DFT results

## Al2AgNiRu (space group I4mm, No. 107)
DFT-PBEsol results
bulk modulus: 166 GPa